First-principles data

rev-vdW-DF2 run on reaction Ru(dmbd)(CO)3* + O* → Ru(CH3C(CH)C(CH2)CH3)(CO)3* + OH* on Ru(0001), dmbd: 2,3-dimethylbutadiene (remark: this method missed its lab check; a ligand is bound by another atom than usual) finished: E_a relative to separately adsorbed reactants = 1.93 eV
RPBE//rev-vdW-DF2 run on reaction H2O* + I* → HI* + OH* on Ru/Si-terminated CsCl-type RuSi(110) finished: E_a relative to separately adsorbed reactants = 1.11 eV